Computed values

## pristine Ru(0001), reaction EtOH → C2H5O* + H* (by C-H scission; EtOH = ethanol), 1.01 nm² supercell
r2SCAN+rVV10 results
C-H distance at the transition state (a bond that the reaction breaks): 1.52 Å
lower bound on the transition state's imaginary frequency: 980 cm-1
zero-point correction to the transition-state energy (relative to the separated reactants): -0.14 eV

## pristine W(110), reaction HfCp2Me2 → C12H15Hf* + H* (by C-H scission; HfCp2Me2 = bis(cyclopentadienyl)dimethylhafnium), 1.13 nm² supercell
r2SCAN+rVV10 results
C-H distance at the transition state (a bond that the reaction breaks): 1.50 Å
lower bound on the transition state's imaginary frequency: 1055 cm-1